{"compound": "wurtzite Al0.67Sc0.33N with substitutional Mg on 6.25% of cations, charge-compensated by N vacancies on 2.08% of the N sublattice", "system": "stress-free, one quasi-random Al29Sc16Mg3N47 cell, uniform polarization reversal through the layered hexagonal structure", "method": "LDA", "remark": "not checked against measurements", "ΔEsw (switching barrier) [meV per formula unit]": 44.5, "end-point energy difference of the switching path (final minus initial) at fixed dopant arrangement [meV per formula unit]": 17.8}
{"compound": "Si-substituted polar orthorhombic ZrO2 (6.25% of cation sites) with plane-by-plane dopant filling of adjacent cation planes normal to the Pca2_1 c axis", "system": "stress-free, Zr30Si2O64 cell, uniform polarization reversal with oxygen crossing the cation planes, through Pbcm", "method": "PBEsol", "remark": "not checked against measurements", "ΔEsw (switching barrier) [meV per formula unit]": 148.8, "end-point energy difference of the switching path (final minus initial) at fixed dopant arrangement [meV per formula unit]": 0.0, "half the switched polarization along c [μC/cm²]": 72.3}
{"compound": "polar orthorhombic (Pca21) HfO2 with 25% Zr on the cation sites, the dopants filling adjacent cation planes in turn, normal to the a axis", "system": "stress-free, Hf24Zr8O64 cell, uniform polarization reversal with the polar and spacer layers swapping roles", "method": "r2SCAN+rVV10", "remark": "not checked against measurements; another path to the same state is lower", "ΔEsw (switching barrier) [meV per formula unit]": 95.6}
{"compound": "polar orthorhombic (Pca21) HfO2 with Ti on 6.25% of the cation sites", "system": "(001) film at -2% biaxial strain, one quasi-random Hf30Ti2O64 cell, lowest unconstrained path found for polarization reversal in 32 formula units", "method": "LDA", "remark": "not checked against measurements; the path passes a structure below both polar states", "ΔEsw (switching barrier) [meV per formula unit]": 31.9}
{"compound": "wurtzite Al0.75Sc0.25N co-doped with Ca (2.08% of cation sites) and Hf (2.08% of cation sites)", "system": "stress-free, one quasi-random Al34Sc12HfCaN48 cell, lowest unconstrained path found for polarization reversal in 48 formula units", "method": "LDA", "remark": "not checked against measurements", "ΔEsw (switching barrier) [meV per formula unit]": 73.8}
{"compound": "Pca2₁ ZrO2 with 3.12% Y on cation sites and 1.56% F on anion sites", "system": "stress-free, one quasi-random Zr31YO63F cell, lowest unconstrained path found for polarization reversal in 32 formula units", "method": "PBEsol", "remark": "not checked against measurements; its saddle is one of uniform reversal", "ΔEsw (switching barrier) [meV per formula unit]": 39.5}
{"compound": "polar o-ZrO2 with 6.25% of the cations replaced by Y and 1.56% of the O sites left vacant as compensation", "system": "(111) film at +2% biaxial strain, one quasi-random Zr30Y2O63 cell, uniform polarization reversal with the polar and spacer layers swapping roles", "method": "PBEsol", "remark": "not checked against measurements", "ΔEsw (switching barrier) [meV per formula unit]": 15.1, "end-point energy difference of the switching path (final minus initial) at fixed dopant arrangement [meV per formula unit]": 9.6, "half the switched polarization along c [μC/cm²]": 41.0}
{"compound": "wurtzite AlN carrying Mg on the cation sublattice at 8.33% site occupancy and O on the anion sublattice at 8.33% site occupancy", "system": "stress-free, one quasi-random Al44Mg4N44O4 cell, uniform polarization reversal through the layered hexagonal structure", "method": "r2SCAN", "remark": "not checked against measurements", "ΔEsw (switching barrier) [meV per formula unit]": 194.2, "end-point energy difference of the switching path (final minus initial) at fixed dopant arrangement [meV per formula unit]": 0.7}